First-principles data

PdPb$_{2}$ [I4/mmm, No. 139]; PBE+D3(BJ); incompressibility: 62 GPa
cubic Laves phase Zn$_{2}$Zr; SevenNet-0 (machine-learned potential); incompressibility: 112 GPa
aluminum; PET-MAD-S 1.6 (machine-learned potential); incompressibility: 83 GPa; vs experiment: bulk modulus = 75 GPa (pure, soft)
Hf3WO8 [P-4m2]; PET-OMAD-S (machine-learned potential); incompressibility: 196 GPa
platinum; r2SCAN meta-GGA; incompressibility: 272 GPa; vs experiment: bulk modulus = 282.7 GPa (fcc, 300 K)
In$_{2}$ScYO$_{6}$ [P-3m1, No. 164]; MACE-MPA-0 (machine-learned potential); incompressibility: 151 GPa
rhodium; r2SCAN meta-GGA; incompressibility: 283 GPa; vs experiment: bulk modulus = 270.4 GPa (298 K, isothermal)
barium calcium titanium oxide (BaCaTi2O6) [P4mm, No. 99]; PW91; incompressibility: 99 GPa